DFT results

ordered CsI$_{0.75}$Br$_{0.25}$ [Im$\bar{3}$m] was studied in GGA-PBEsol, where its hole effective mass m$_h$* harmonically averaged over directions equals 0.801 m0, its arithmetic mean of the Voigt and Reuss shear moduli equals 8.13 GPa, its E$_{VRH}$ equals 20.25 GPa, its highest phonon frequency at q = 0 for the cell used in the calculation equals 74.14 1/cm, its E$_{mix}$ (ref. CsBr and CsI, both Pm$\bar{3}$m) equals 10.51 meV atom⁻¹ and its polycrystalline Poisson's ratio ν (Hill average) equals 0.246.

Within GGA-PBEsol, wurtzite BAs [P63mc] is found to have a hole effective mass m$_h$* harmonically averaged over directions of 0.296 m0.

Within GGA-PBE, zinc-blende CdSe [F$\bar{4}$3m] is found to have a hole effective mass m$_h$* harmonically averaged over directions of 0.160 m0. Measurements on CdSe (P63mc) find a hole mass of 0.6 m_e (density-of-states).

zinc-blende BP [F$\bar{4}$3m] was studied in PBEsol+D3(BJ), where its hole effective mass m$_h$* harmonically averaged over directions equals 0.276 m0.

Within PBE+D3(BJ), Ga3BP4 [P-43m] is found to have a hole effective mass m$_h$* harmonically averaged over directions of 0.313 m0.

zinc-blende AlAs (at p = 6 GPa) was studied in r²SCAN, where its hole effective mass m$_h$* harmonically averaged over directions equals 0.286 m0.

zinc-blende CdTe (+1% equibiaxial strain in (001)) was studied in RPBE, where its hole effective mass m$_h$* harmonically averaged over directions equals 0.159 m0. When unstrained CdTe (F-43m) is measured, the hole mass is 0.72 m_e.

HfGeO$_4$ [I4$_1$md] was studied in r²SCAN, where its hole effective mass m$_h$* harmonically averaged over directions equals 1.717 m0.